rev-vdW-DF2 predicts that CH2CH2I adsorbed on Ru(0001) precovered with 5.9 CH3 per nm² (1.02 nm² cell) (remark: this method missed its lab check on clean surfaces; an adsorbed state may be short-lived) has a ΔEf (vs. CH4(g), HI(g), H2(g)) of 1.15 eV.
RPBE//rev-vdW-DF2 predicts that CCCHCCO/Cu(111) (remark: the same calculation in rev-vdW-DF2 missed its lab check) has a ΔEf (vs. CH4(g), H2O(g), H2(g)) of 10.69 eV.
rev-vdW-DF2 predicts that CHNC(CH3)NCH on Al/Co-terminated CoAl(110) (remark: this method missed its lab check) has a ΔEf (vs. CH4(g), NH3(g), H2(g)) of 4.43 eV.
RPBE//rev-vdW-DF2 predicts that N(CH3)2 adsorbed on Si/Ti-terminated C54-TiSi2(131) (axes a < b < c) (remark: the same calculation in rev-vdW-DF2 missed its lab check) has a ΔEf (vs. CH4(g), NH3(g), H2(g)) of 1.68 eV.
HSE predicts that N-doped amorphous In-Zn-O (one N_O, In:Zn = 1:1) (O site, originally CN = 3 with r(O–Zn) = 1.86, 1.88 Å and r(O–In) = 2.07 Å, EC − EF = 0, w.r.t. ½N2 and ½O2) (remark: a learned potential made the glass; not checked against measurements, and a related check on crystals missed; one site in one model) has an E_f (q = +1) of 5.14 eV and an E_f (q = -1) of 4.18 eV.
optB88-vdW//rev-vdW-DF2 predicts that SiH2Cl on Si-terminated CoSi2(111) with 6.3 preadsorbed CH2CHCH2 per nm² (slab cell with a surface area of 1.12 nm²) (remark: the same calculation in rev-vdW-DF2 missed its lab check on clean surfaces; the surface itself rearranges; the layer rearranges into a higher form than its reference, and a lower one may exist; the search may have missed a lower arrangement of the layer) has a ΔEf (vs. SiH4(g), HCl(g), H2(g)) of -0.51 eV and a ΔE_ads relative to the clean surface (positive = weaker adsorption) of 1.21 eV.
HSE predicts that O_i defect in amorphous In-Ga-Zn oxide, cation ratio In:Ga:Zn = 1:2:1 (site that forms a peroxide in charge state 0, with one O bonded to Zn at 2.03 Å and In at 2.17 Å and the other to In at 2.18, 2.25 and 2.52 Å, EF at the CBM, relative to ½O2) (remark: a learned potential made the glass; not checked against measurements, and a related check on crystals missed; one site in one model) has an E_f (q = 0) of 0.71 eV and an E_f (q = -2) of -2.16 eV.
r²SCAN+rVV10//rev-vdW-DF2 gives OSiO adsorbed on Si-terminated IrSi(011) (axes b < a < c) (remark: the same calculation in rev-vdW-DF2 missed its lab check) a ΔEf (vs. H2O(g), SiH4(g), H2(g)) of -3.08 eV.
HISS predicts that O vacancy close to the Si(001)/HfO2 interface (3.2 Å into the amorphous HfO2 from interface 2, the lower (001) face of Si against HfO2, at a site bonded to 3 Hf, Fermi level at the VBM of Si, against O2 molecules) (remark: one site in one model; not converged with the cell's size; a lower structure may be missing; not checked against measurements) has an E_f (q = +2) of 5.36 eV.
RPBE//rev-vdW-DF2 predicts that CH2C/Co(0001) (remark: the same calculation in rev-vdW-DF2 missed its lab check) has a formation energy ΔEf with respect to gaseous CH4 and H2 of 2.82 eV.
optB88-vdW//rev-vdW-DF2 predicts that HCOO adsorbed on F-precovered Ir(111) with 13.6 F atoms per nm² (slab cell with a surface area of 1.03 nm²) (remark: the same calculation in rev-vdW-DF2 missed its lab check on clean surfaces) has a ΔEf (vs. H2O(g), CH4(g), H2(g)) of 0.32 eV and a ΔE_ads relative to the clean surface (positive = weaker adsorption) of -0.67 eV.
RPBE//rev-vdW-DF2 gives cyclo[C(CCH3)CCHCHCH]* on Ni/Si-terminated NiSi(111) (remark: the same calculation in rev-vdW-DF2 missed its lab check) a formation energy ΔEf with respect to gaseous CH4 and H2 of 8.96 eV.
RPBE//rev-vdW-DF2 predicts that the ScI2 adsorbate on a Sc/Si-terminated ScSi(010) slab (bulk axes c < a < b) (remark: the same calculation in rev-vdW-DF2 missed its lab check) has an E_f [reference phases: Sc(s), HI(g), H2(g)] of -4.38 eV.
r²SCAN+rVV10//rev-vdW-DF2 predicts that Ta((CH3)3CN)(N(CH3)2)2 adsorbed on Al-terminated Al3Ta(110) (remark: the same calculation in rev-vdW-DF2 missed its lab check) has an E_f (vs. Ta(s), CH4(g), NH3(g), H2(g)) of 4.61 eV.
HSE06 (relaxed in HSE06) predicts that one added water molecule (whole or as two hydroxyls) in amorphous In-Ga-Zn oxide (In:Ga:Zn = 2:1:3) (at a site beside a void where it rests at charge 0 as two hydroxyls, with O bonded to Zn at 1.92 Å, Zn at 2.01 Å, In at 2.25 Å, and O bonded to Zn at 1.92 Å, Zn at 2.06 Å, Zn at 2.20 Å, Fermi level at the conduction band minimum, against water vapour) (remark: a learned potential made the glass; not checked against measurements, and a related check on crystals missed; without dispersion; one site in one model) has an E_f (q = 0) of -0.62 eV.
r²SCAN+rVV10//rev-vdW-DF2 gives SiClOH adsorbed on Ru/Si-terminated CsCl-type RuSi(110) (remark: the same calculation in rev-vdW-DF2 missed its lab check) a formation energy relative to H2O(g), SiH4(g), HCl(g) and H2(g) of -2.83 eV.